r2SCAN+rVV10 on rescaled PBEsol geometries gives the Si impurity on the (110) surface of Mo (space group Im-3m) ((5 4 -1) vicinal without reconstruction, 11.5 Å wide terraces separated by steps running along [1-11], Si–Si spacing 8.1 Å parallel to the steps) (remark: not checked against measurements) a binding energy to the step (from its best terrace site to its best step site, positive if it gathers at steps) of 0.30 eV, a change in the step energy per length (on moving the Si from the terrace to the step) of -36 meV/Å, a log10 of the ratio of its best step site's occupancy to its best terrace site's (dilute Boltzmann estimate at 25 °C) of 5.0, a log10 of the ratio of its best step site's occupancy to its best terrace site's (dilute Boltzmann estimate at 200 °C) of 3.2 and a log10 of the ratio of its best step site's occupancy to its best terrace site's (dilute Boltzmann estimate at 400 °C) of 2.2.
CCSD(T)//ωB97X-D3(BJ) gives gaseous NEt (name: ethylnitrene) (remark: not checked against measurements) a vertical ionization energy of 10.61 eV and an adiabatic ionization energy (the cation is rearranged) of 6.95 eV.
TASK on r2SCAN geometries gives Si (Fd-3m) with Tl on 1.56% of the Si sites (7.7×10²⁰ cm⁻³) (periodic array of neutral dopants, at the undoped r2SCAN lattice, no spin-orbit coupling) (remark: not checked against measurements) a spectral weight kept by the unfolded band (at the Fermi surface) of 67 %, a share of the band on Tl (at the Fermi surface) of 12 % and a share of the band on the replaced atom before doping (at the Fermi surface) of 1.6 %.
optB88-vdW//rev-vdW-DF2 gives the reaction NH* + O* → OH* + N* on Ni/Si-terminated NiSi(010) (axes b < a < c) (remark: not checked against measurements) a reaction energy (each species adsorbed separately) of 0.69 eV.
r2SCAN predicts that a Zn atom (bonded to 4 O at 1.91 to 2.00 Å) in underdense amorphous InGaZnO4 of density 4.75 g/cm³ (melt-quench model no. 1, without defects) (remark: such values missed their lab check; a learned potential made the glass) has a quadrupole coupling C_Q of ⁶⁷Zn of -13.5 MHz and a field-gradient asymmetry η of 0.80.
HSE06 predicts that the point defect Al_i in ZnTe (space group F-43m) (remark: a lower state may be missing; the guest may have taken a host atom's site; this method missed its lab check on levels) has a zero phonon line (electron capture at charge +2) of 1.66 eV, a relaxation energy (electron capture at charge +2) of 0.32 eV, a mean phonon energy (electron capture at charge +2) of 21 meV, a lower bound on the Huang Rhys factor (electron capture at charge +2) of 15.6, a classical barrier to nonradiative capture (electron capture at charge +2) of 1.39 eV and an emission peak if radiative (electron capture at charge +2) of 1.34 eV.
CCSD(T)//ωB97X-D3(BJ) gives gaseous GaMe3(CO) (name: carbonyltrimethylgallium) (remark: not checked against measurements) a vertical ionization energy of 9.43 eV, an adiabatic ionization energy of 8.43 eV, an adiabatic electron affinity of 0.34 eV and an anion vertical detachment energy of 1.25 eV.
RPBE//rev-vdW-DF2 gives AlH(CH3) adsorbed on the CO-precovered (8.5 nm⁻²), Al/Ni-terminated NiAl(110) surface (slab cell with a surface area of 0.94 nm²) (remark: the same calculation in rev-vdW-DF2 missed its lab check on clean surfaces; the layer rearranges into a higher form than its reference, and a lower one may exist; it binds differently on the clean surface) a change in adsorption energy from the clean surface (positive if weaker) of 1.29 eV.